DFT results

According to DFT-PBE, the orthorhombic ordered Hf₀.₅Ti₀.₅Si₂ (010) surface (Amm2) (slab thickness = 7.2 Å) has a N(E) within ~0.2 eV of EF of 0.639 states/eV per atom.

According to DFT-PBE, the orthorhombic HfPtGe₂ (100) surface (Pmn2₁) (slab thickness = 3.9 Å) has a VBM depth below vacuum of 4.15 eV.

According to DFT-r2SCAN, the MoAlB MAB phase (001) surface (slab thickness = 7.7 Å) has a mean distance to the closest neighbouring atom of 2.147 Å, a vertical distance between the film's topmost and bottommost nuclei of 6.357 Å and a shortest nearest-neighbor distance of 1.745 Å.

According to DFT-r2SCAN, hydrogen-site fluorine (F_H) in fluorite-type LuH₂ (1-in-16 replacement) has a unit cell dimension a of 5.037 Å, a ⟨dNN⟩ (dopant site, 4-fold coordination) of 2.256 Å and a per-atom volume change ΔV/V0 of 2.041 %.

According to MACE-MPA-0 (machine-learned potential), a sheet of Pb3ICl5 (remark: doubtful: the cell and its end members may not have kept one structure) has a mixing energy relative to isostructural PbI₂ and PbCl₂ sheets of 2.549 meV atom⁻¹.

At the PET-OMAD-S (machine-learned potential) level, monoclinic Ta₅NbN₃ (Cm) shows a bulk modulus B of 261 GPa.

At the HSE06@PBE level, the rutile SnO₂ (100) surface (P4₂/mnm) (slab thickness = 12.1 Å) shows a computed direct band gap of 2.798 eV. When bulk SnO2 (rutile, P42/mnm) is measured, the band gap is 3.5 eV.

According to PET-OMat-S+D3(BJ) (machine-learned potential), hafnium-site gallium (Ga_Hf) in cubic ordered Ti₀.₅Hf₀.₅O₂ (F4̄3m) (1-in-4 replacement) has an energy of substitution of 6.75 eV.